First-principles data

Task: estimate the r²SCAN result for a neutral In-on-Co antisite in LaCoIn5 [P4/mmm] (28-atom cell).
Answer: density of electronic states g(E) within roughly 0.4 eV on either side of the Fermi level 0.449 states/eV per atom

Q: What does r²SCAN give for orthorhombic hafnium niobium titanium oxide HfNbTi$_{2}$O$_{8}$ [No. 21]?
A: The density of electronic states g(E) within roughly 0.4 eV on either side of the Fermi level is 0.375 states/eV per atom, the degree of spin polarisation around E$_{F}$ is 63.98 % and the largest atomic spin magnetic moment is 0.309 μB.

Q: What does WC give for a neutral Au-on-In antisite in AuCu4In [F-43m] (24-atom cell)?
A: The density of electronic states g(E) within roughly 0.4 eV on either side of the Fermi level is 0.328 states/eV per atom.

Task: estimate the PBEsol result for the Cd$_{\mathrm{Sn}}$ defect in tetragonal PdAuSn$_{4}$ intermetallic [No. 123] (25% Cd substitution).
Answer: density of electronic states g(E) within roughly 0.4 eV on either side of the Fermi level 0.366 states/eV per atom

Q: What does PBEsol give for tetragonal Ca$_{8}$Sb$_{5}$Te [No. 82]?
A: The density of electronic states g(E) within roughly 0.4 eV on either side of the Fermi level is 0.463 states/eV per atom.

Task: estimate the optB86b-vdW result for the neutral Ge$_{\mathrm{Ni}}$ defect in cubic strontium nickel germanide Sr$_{3}$Ni$_{4}$Ge$_{4}$ [No. 217] (periodic cell with 33 atoms).
Answer: density of electronic states g(E) within roughly 0.4 eV on either side of the Fermi level 0.573 states/eV per atom

Q: What does SCAN give for the Sb$_{\mathrm{Zn}}$ defect in rhombohedral ZnGeH$_{6}$ [No. 148] (1/4 substitution)?
A: The density of electronic states g(E) within roughly 0.4 eV on either side of the Fermi level is 0.114 states/eV per atom.

Task: estimate the HSE06 result for the neutral Au$_{\mathrm{Ga}}$ defect (5-fold site) in tetragonal barium gold gallium germanide Ba$_{2}$AuGa$_{3}$Ge$_{4}$ [No. 115] (periodic cell with 40 atoms).
Answer: density of electronic states g(E) within roughly 0.4 eV on either side of the Fermi level 0.273 states/eV per atom

Task: estimate the PBEsol result for tetragonal magnesium titanium oxide MgTi$_{2}$O$_{4}$ [No. 141].
Answer: density of electronic states g(E) within roughly 0.4 eV on either side of the Fermi level 0.571 states/eV per atom

Task: estimate the MS2 result for hexagonal calcium gold indium germanide Ca$_{3}$AuIn$_{3}$Ge$_{2}$ [No. 189].
Answer: density of electronic states g(E) within roughly 0.4 eV on either side of the Fermi level 0.232 states/eV per atom

Q: What does r²SCAN give for the neutral V$_{\mathrm{Te}}$ defect (site 1 of 2) in rhombohedral scandium indium telluride ScInTe$_{2}$ [No. 160] (periodic cell with 28 atoms) (remark: doubtful: the average over energy may be far from the value at the Fermi level itself, and can even change the other way)?
A: The density of electronic states g(E) within roughly 0.4 eV on either side of the Fermi level is 0.197 states/eV per atom.

Q: What does SCAN+rVV10 give for the S$_{\mathrm{O}}$ defect (site 4 of 9) in triclinic yttrium zirconium oxide YZr$_{4}$O$_{9}$ [No. 1] (5.56% S substitution) (remark: doubtful: the average over energy may be far from the value at the Fermi level itself, and can even change the other way)?
A: The density of electronic states g(E) within roughly 0.4 eV on either side of the Fermi level is 0.198 states/eV per atom.